First-principles data

HSE06@PBE gives elpasolite F6NaRb2Y a calculated band gap of 8.62 eV.
PET-MAD-S 1.6 (machine-learned potential) predicts that SrZrSb2 in R-3m has a bulk modulus of 53 GPa.